Computed values

Compound; Symmetry; System; Theory; Remark; Result
a-SiO2 slab with 4.1 surface OH per nm²; -; "reaction [C4H9O3P]H* + HfCl4 → [C4H9O3P]HfCl3* + HCl at a full inhibitor layer of butylphosphonic acid (bound by BuPO3H2 + OH* → PC4H10O3* + H2O; 3.4 per nm²), less one molecule per cell,, lateral cell area: 1.45 nm²"; optB88-vdW//r²SCAN+rVV10; "not checked against measurements; one patch of a glass that a learned potential made; the separated products may be too high; the slab has a lower form"; reaction energy (from the separated reactants to the separated products) -1.22 eV
PO adsorbed on Ru/Si-terminated CsCl-type RuSi(110); -; -; rev-vdW-DF2; -; "shortest bond from adsorbate O to surface Si 1.71 Å; shortest bond from adsorbate P to surface Ru 2.33 Å; shortest bond from adsorbate P to surface Si 2.50 Å; O-P bond length within the adsorbate 1.68 Å"
NbNiP; Pnma; r2SCAN structure, axes b < a < c; HSE06; -; "product ρλ of resistivity and mean free path (constant mean free path, along a) 47.8 ×10⁻¹⁶ Ω m²; product ρλ of resistivity and mean free path (constant mean free path, along b) 47.7 ×10⁻¹⁶ Ω m²; product ρλ of resistivity and mean free path (constant mean free path, along c) 43.0 ×10⁻¹⁶ Ω m²; product ρλ of resistivity and mean free path (constant mean free path, from the conductivity's mean over directions) 46.0 ×10⁻¹⁶ Ω m²"
InP; -; point defect In_{i}, charge +2, spin 1/2, about Td symmetry, nucleus: P with 4 In at 2.54 to 2.57 Å, 6.46 Å from the atom with the most spin, mean of 12 alike; r²SCAN on HSE06 geometries; -; net spin on the atom (in its Voronoi cell) 0.013 electrons
CH3CHCH2 adsorbed on the Al/Rh termination of RhAl(110); -; -; rev-vdW-DF2; -; "zero-point energy change on adsorption 0.04 eV; net Bader charge on the adsorbate -0.14 e; work function change on adsorption (one adsorbate per 1.01 nm²) -0.60 eV; highest harmonic wavenumber of the adsorbate 3073 cm-1"
bare Ru(0001) slab; -; "reaction Hf(NMe2)4 → C8H23HfN4* + H* (by C-H scission; Hf(NMe2)4 = tetrakis(dimethylamido)hafnium) at a full inhibitor layer of hexamethyldisilazane (bound by SiMe3(NHSiMe3) → Si2C6H18N* + ½ H2; 1.9 per nm²), less one molecule per cell,, 1.57 nm² periodic slab, gas held at 10 Pa"; transition-state theory on optB88-vdW//r²SCAN+rVV10; "not checked against measurements; other bonds change too; with estimated vibrations"; "log10 of the net rate per site in s⁻¹, ignoring competing reactions (150 °C) 4.1; log10 of the net rate per site in s⁻¹, ignoring competing reactions (250 °C) 4.1; log10 of the net rate per site in s⁻¹, ignoring competing reactions (350 °C) 4.0"
In-Zn-O in the amorphous phase (In:Zn at. ratio 1:3); -; "O atom (of a hydroxyl; neighbours Zn at 2.01 Å (which has 4 O), Zn at 2.23 Å (4 O), Zn at 2.32 Å (4 O), In at 2.47 Å (6 O); H at 0.989 Å; 0.99 Å from the defect) at an O vacancy holding two H (charge +2; as one H on metal and a hydroxyl; the missing O was bonded to 2 In and 2 Zn; nearest metals Zn at 1.8 Å, Zn at 2.3 Å, In at 2.5 Å, In at 2.6 Å and Zn at 2.8 Å)"; LAK ΔSCF on r²SCAN geometries; "a learned potential made the glass; without the cell's charged background, about 0.2 eV higher per unit of positive charge"; core-level O 1s binding-energy shift (relative to its element's mean in the defect-free film) 1.63 eV
bare Mo(110) slab; -; inhibitor layer of 3-hexyne (bound by hexyne → C6H9* + ½ H2), lateral cell area: 1.54 nm²; optB88-vdW//r²SCAN+rVV10; r2SCAN+rVV10 missed its lab check on layers' densities and losses; "reaction energy per added molecule (from 0 to 0.7 per nm²) -3.39 eV; reaction energy per added molecule (from 0.7 to 1.3 per nm²) -3.41 eV; reaction energy per added molecule (from 1.3 to 2 per nm²) -3.25 eV; reaction energy per added molecule (from 2 to 2.6 per nm²) -3.19 eV; reaction energy per added molecule (from 2.6 to 3.3 per nm²) -1.59 eV; reaction energy per added molecule (from 3.3 to 3.9 per nm²) -1.01 eV"